crystal	symmetry	method	remark	average electron effective mass [mₑ]
Sn$_3$CaO$_4$	P-62c, #190	PBEsol+D3(BJ)	-	0.63
In3BSbAs3	Amm2	DFT-HSE06	-	0.04
Cu2ScInS3Te	P1	DFT-r2SCAN	-	0.34
LiBaSrCuO4	Pmmm	DFT-r2SCAN	doubtful	1.38
Sr2AuP	Fm-3m	DFT-r2SCAN	-	0.17
HfAlNaO$_4$	I-4, #82	DFT-r2SCAN	-	0.54
NbAlMgSrO$_6$	F-43m, #216	AM05	-	0.39
Rb$_4$Se$_3$S	P3m1, #156	rev-vdW-DF2	-	0.58
SrBaTe$_2$	R3m, #160	PBEsol+D3(BJ)	-	0.44
ZnBe$_4$Se$_5$	I-4m2, #119	DFT-r2SCAN	doubtful	0.40
Ba$_2$SbAs$_3$Bi$_2$	P1, #1	DFT-r2SCAN	doubtful: the gap is so narrow that the bands may be inverted	0.31
BaRbCO$_3$F	P-6m2, #187	vdW-DF3-opt2	-	0.57
In2Ga2Al2SbAs5	P1	DFT-PBEsol	-	0.04
La2Br4ICl	Amm2	HISS	-	1.11
FeCa$_2$O$_3$	Immm, #71	r2SCAN+rVV10	not the ground state	1.31
Y4Te3Se4	C2/m	TM	doubtful	0.52